We ran GGA-PBEsol on CsKS(100) surface (space group P4/nmm) (d_slab = 15.1 Å) and found that its ionization potential (IP) is 3.00 eV.

We ran GGA-PBEsol on an I-on-Cl substitution (ICl) in Cl6InTiTl2 (space group R-3) (1-in-18 replacement) and found that its N(E) within ~0.4 eV of E_F is 0.406 states/eV per atom, its spin polarization around the Fermi energy is 94.80 %, its total spin magnetic moment of the cell is 3 μB and its highest spin magnetic moment among all atomic sites is 0.862 μB.

When In2Te5 (space group C2/m) is calculated with TASK, the calculated band gap is 1.25 eV.

When a neutral Cu antisite on the Ga site (CuGa) in CuGaTa4 (space group P4/mcc) (periodic cell with 24 atoms) is calculated with r²SCAN, the N(E) within ~0.4 eV of E_F is 0.707 states/eV per atom.

We ran vdW-DF2 on CuNiSrZn (space group R3m) and found that its N(E) within ~0.4 eV of E_F is 0.482 states/eV per atom.

We ran RS-DDH on an Ir-on-Ti substitution (IrTi) in ramsdellite O2Ti (space group Pnma) (1-in-8 replacement) and found that its total spin magnetic moment of the cell is 1 μB and its highest spin magnetic moment among all atomic sites is 0.681 μB.

We ran BEEF-vdW on the (010) surface of MnFe2Ni3 (space group Amm2) (3.4 Å film) (remark: doubtful: it includes the strain energy of another functional's geometry) and found that its E_surf is 1.99 J m⁻².

When PbSSeSn(11-20) surface (space group R3m) (d_slab = 4.2 Å) is calculated with HSE (remark: doubtful: the cells may differ in a second way, such as a distortion that only some of them made, so their differences needn't come from the stated change), the calculated minimum direct band gap is 1.929 eV.